{"formula": "tetragonal TiIrAl2", "sg": "#119", "xc": "DFT-PBEsol", "ΔHf [eV atom⁻¹]": -0.66}
{"formula": "cubic Sr4SeO3", "sg": "#221", "xc": "WC", "ΔHf [eV atom⁻¹]": -2.31}
{"formula": "KCdSb", "sg": "P4/nmm", "xc": "DFT-PBEsol", "ΔHf [eV atom⁻¹]": -0.39}
{"formula": "tetragonal ordered Hf0.25Ti0.75N", "sg": "#123", "xc": "DFT (r2SCAN)", "ΔHf [eV atom⁻¹]": -1.91}